DFT results

Task: estimate the r2SCAN+rVV10 result for the etch step (*O)2SiF2 + HF(g) + H2O(g) → (*O)SiF3 + *OH + H2O(g) (HF breaking the Si-O back bond, with H2O as the proton's relay; once the site has reacted with 1 HF) on a-SiO₂ with a surface fluorine concentration of 4.1 at./nm² (Si site, starting coordination 2 F (1.56, 1.57 Å) + 2 O (1.60, 1.60 Å), rupture of the 1.60 Å bond, lateral cell area 1.45 nm²) (remark: not checked against measurements; one patch of a glass that a learned potential made; one site of one small amorphous model; the surface is metastable, as it has a lower form).
Answer: co-adsorption energy of both molecules before reaction (negative if bound) -1.09 eV, reaction energy (from the separated reactants to the separated products) -0.73 eV, reaction energy (from the separated reactants to the adsorbed products, before desorption) -1.31 eV and desorption energy of the gaseous product 0.57 eV

Task: estimate the r2SCAN+rVV10 result for the etch step (*Si)3Si(OH) + HF(g) + H2O(g) → (*Si)3SiF + H2O(g) + H2O(g) (HF replacing OH, with H2O as the proton's relay) on Si(111), with one OH on each top Si atom (1.15 nm² cell) (remark: not checked against measurements).
Answer: co-adsorption energy of both molecules before reaction (negative if bound) -1.79 eV, reaction energy (from the separated reactants to the separated products) -0.31 eV, reaction energy (from the separated reactants to the adsorbed products, before desorption) -1.53 eV and desorption energy of both gaseous products 1.23 eV